Simulation summary

When Si_La–V_O in A-type La₂O₃ (charge +2, spin 1/2, on the O site with 6 La at a mean 2.73 Å, about Cs symmetry, nucleus: O with 4 La at 2.35 to 2.45 Å, 2.35 Å from the atom with the most spin) is calculated with HSE, the isotropic hyperfine parameter a for ¹⁷O is -6.50 MHz, the A_dip(¹⁷O) (A∥ = A_iso + 2A_dip) is -0.93 MHz, the electric quadrupole interaction constant eQV_zz/h of O-17 is -0.77 MHz, the EFG asymmetry parameter η is 0.27, the integrated spin magnetization in the atom's Voronoi volume is 0.008 electrons and the net s-electron spin within the atom's projector augmented-wave sphere is 0.001 electrons.
When Ca_Al–Zr_Al in α-Al₂O₃ (R-3c, No. 167) (charge -1, spin 1/2, about C3 symmetry, nucleus: O with 4 Al at 1.86 to 1.98 Å, 3.42 Å from the atom with the most spin, mean of 3 alike) is calculated with PBEsol on HSE06 geometries, the isotropic hyperfine parameter a for ¹⁷O is -7.79 MHz, the A_dip(¹⁷O) (A∥ = A_iso + 2A_dip) is -0.68 MHz, the electric quadrupole interaction constant eQV_zz/h of O-17 is 2.11 MHz and the integrated spin magnetization in the atom's Voronoi volume is 0.014 electrons.
When W on Hf's site next to Zr on Hf's site in monoclinic HfO2 (P21/c) (charge +1, spin 1/2, about C1 symmetry, nucleus: O with 1 W at 1.91 Å and 2 Hf at 2.15 to 2.19 Å, 1.91 Å from the atom with the most spin) is calculated with PBEsol on HSE06 geometries, the isotropic hyperfine parameter a for ¹⁷O is 3.55 MHz, the A_dip(¹⁷O) (A∥ = A_iso + 2A_dip) is -5.51 MHz, the electric quadrupole interaction constant eQV_zz/h of O-17 is 2.49 MHz and the integrated spin magnetization in the atom's Voronoi volume is 0.035 electrons.
We ran DD-PBE0 on HSE06 geometries on Hf_Ge–Hᵢ in α-quartz GeO₂ (P3₁21, No. 152) (charge 0, spin 1/2, about C1 symmetry, nucleus: O with 1 Ge at 1.72 Å and 1 Hf at 1.93 Å, 3.38 Å from the atom with the most spin) (remark: this charge is never the stable one) and found that its isotropic hyperfine parameter a for ¹⁷O is -20.1 MHz, its A_dip(¹⁷O) (A∥ = A_iso + 2A_dip) is -1.35 MHz, its electric quadrupole interaction constant eQV_zz/h of O-17 is -5.55 MHz and its integrated spin magnetization in the atom's Voronoi volume is 0.025 electrons.
When the point defect S_O in monoclinic ZrO₂ (P2₁/c, No. 14) (charge +1, spin 1/2, on the O site with 3 Zr at a mean 2.09 Å, about C1 symmetry, nucleus: O with 4 Zr at 2.14 to 2.33 Å, 2.95 Å from the atom with the most spin) is calculated with r²SCAN on HSE06 geometries (remark: this charge is never the stable one; in a test radical the isotropic part was over 25% off the all-electron value), the isotropic hyperfine parameter a for ¹⁷O is -6.91 MHz and the A_dip(¹⁷O) (A∥ = A_iso + 2A_dip) is -2.48 MHz.
When the point defect Te_O in β-Ga₂O₃ (C2/m, No. 12) (charge +1, spin 1/2, on the O site with 3 Ga at a mean 1.91 Å, about Cs symmetry, nucleus: O with 3 Ga at 1.85 to 1.94 Å, 3.26 Å from the atom with the most spin, mean of 2 alike) is calculated with HSE (remark: this charge is never the stable one), the isotropic hyperfine parameter a for ¹⁷O is -17.4 MHz, the A_dip(¹⁷O) (A∥ = A_iso + 2A_dip) is -4.26 MHz, the electric quadrupole interaction constant eQV_zz/h of O-17 is 6.77 MHz, the EFG asymmetry parameter η is 0.05, the integrated spin magnetization in the atom's Voronoi volume is 0.031 electrons and the net s-electron spin within the atom's projector augmented-wave sphere is 0.002 electrons.
We ran r²SCAN on HSE06 geometries on the point defect Nb_Mg in rock-salt MgO (charge +2, spin 1/2, about D4h symmetry, nucleus: O with 1 Nb at 2.00 Å and 5 Mg at 2.18 to 2.27 Å, 2.0 Å from the atom with the most spin, mean of 2 alike) (remark: in a test radical the isotropic part was over 25% off the all-electron value) and found that its isotropic hyperfine parameter a for ¹⁷O is 2.12 MHz and its A_dip(¹⁷O) (A∥ = A_iso + 2A_dip) is -0.86 MHz.
We ran HSE on Cr on Ti's site in tetragonal SrTiO3 (I4/mcm) (charge +1, spin 1/2, about C1 symmetry, nucleus: O with 1 Cr at 1.76 Å, 1 Ti at 2.26 Å and 3 Sr at 2.60 to 2.80 Å, 1.76 Å from the atom with the most spin) (remark: some of the distortion may be the host's own) and found that its isotropic hyperfine parameter a for ¹⁷O is 6.47 MHz, its A_dip(¹⁷O) (A∥ = A_iso + 2A_dip) is -4.29 MHz, its electric quadrupole interaction constant eQV_zz/h of O-17 is -2.84 MHz, its EFG asymmetry parameter η is 0.59, its integrated spin magnetization in the atom's Voronoi volume is -0.076 electrons and its net s-electron spin within the atom's projector augmented-wave sphere is -0.002 electrons.
We ran r²SCAN on HSE06 geometries on Ag_Zn–N_O in B4 ZnO (charge -1, spin 1/2, about C3v symmetry, nucleus: O with 4 Zn at 1.95 to 2.02 Å, 3.08 Å from the atom with the most spin, mean of 3 alike) (remark: in a test radical the isotropic part was over 25% off the all-electron value) and found that its isotropic hyperfine parameter a for ¹⁷O is -11.5 MHz and its A_dip(¹⁷O) (A∥ = A_iso + 2A_dip) is -3.35 MHz.
We ran DD-PBE0 on HSE06 geometries on Ca on Y's site next to Ca on Y's site in cubic Y2O3 (Ia-3) (charge -1, spin 1/2, on the Y site with 6 O at a mean 2.28 Å and the Y site with 6 O at a mean 2.28 Å, about C1 symmetry, nucleus: O with 3 Y at 2.24 to 2.27 Å and 1 Ca at 2.38 Å, 2.98 Å from the atom with the most spin) (remark: this charge is never the stable one) and found that its isotropic hyperfine parameter a for ¹⁷O is -5.11 MHz, its A_dip(¹⁷O) (A∥ = A_iso + 2A_dip) is -6.04 MHz, its electric quadrupole interaction constant eQV_zz/h of O-17 is -1.50 MHz and its integrated spin magnetization in the atom's Voronoi volume is 0.034 electrons.
When S_O–Cuᵢ in alpha-quartz SiO₂ (charge 0, spin 1/2, about C1 symmetry, nucleus: O with 2 Si at 1.61 to 1.63 Å, 3.4 Å from the atom with the most spin) is calculated with HSE (remark: this charge is never the stable one), the isotropic hyperfine parameter a for ¹⁷O is -11.2 MHz, the A_dip(¹⁷O) (A∥ = A_iso + 2A_dip) is -2.78 MHz, the electric quadrupole interaction constant eQV_zz/h of O-17 is -5.31 MHz, the EFG asymmetry parameter η is 0.32, the integrated spin magnetization in the atom's Voronoi volume is 0.017 electrons and the net s-electron spin within the atom's projector augmented-wave sphere is 0.001 electrons.
We ran PBEsol on HSE06 geometries on F on O's site next to Sc on Hf's site in HfZrO4 (Pc) (polar orthorhombic phase, Hf and Zr in alternate (001) planes, charge +1, spin 1/2, on the O site with 2 Hf and 1 Zr at a mean 2.11 Å, about C1 symmetry, nucleus: O with 2 Zr at 2.16 to 2.27 Å and 1 Sc at 2.25 Å, with the most spin) (remark: a lower, rearranged state exists) and found that its isotropic hyperfine parameter a for ¹⁷O is -21.3 MHz, its A_dip(¹⁷O) (A∥ = A_iso + 2A_dip) is -79.3 MHz, its electric quadrupole interaction constant eQV_zz/h of O-17 is -8.01 MHz and its integrated spin magnetization in the atom's Voronoi volume is 0.536 electrons.
When the point defect Co_Ti in rutile (TiO₂) (charge +2, spin 3/2, about Cs symmetry, nucleus: O with 3 Ti at 1.93 to 2.01 Å, 2.78 Å from the atom with the most spin) is calculated with PBEsol on HSE06 geometries (remark: a lower, rearranged state exists), the isotropic hyperfine parameter a for ¹⁷O is -2.47 MHz, the A_dip(¹⁷O) (A∥ = A_iso + 2A_dip) is 1.59 MHz, the electric quadrupole interaction constant eQV_zz/h of O-17 is 0.99 MHz and the integrated spin magnetization in the atom's Voronoi volume is 0.056 electrons.
We ran HSE on Al on Si's site next to interstitial H in HfSiO4 (I41/amd) (charge +1, spin 1/2, about C1 symmetry, nucleus: O with 1 Si at 1.63 Å and 2 Hf at 2.12 to 2.33 Å, 2.67 Å from the atom with the most spin) and found that its isotropic hyperfine parameter a for ¹⁷O is -9.62 MHz, its A_dip(¹⁷O) (A∥ = A_iso + 2A_dip) is -10.4 MHz, its electric quadrupole interaction constant eQV_zz/h of O-17 is 3.17 MHz, its EFG asymmetry parameter η is 0.64, its integrated spin magnetization in the atom's Voronoi volume is 0.058 electrons and its net s-electron spin within the atom's projector augmented-wave sphere is 0.002 electrons.
When the point defect Cd_Sn in rutile SnO₂ (charge +1, spin 3/2, about C1 symmetry, nucleus: O with 2 Sn at 2.12 to 2.13 Å and 1 Cd at 2.31 Å, with the most spin, mean of 2 alike) is calculated with r²SCAN on HSE06 geometries (remark: in a test radical the isotropic part was over 25% off the all-electron value), the isotropic hyperfine parameter a for ¹⁷O is -25.5 MHz and the A_dip(¹⁷O) (A∥ = A_iso + 2A_dip) is -30.6 MHz.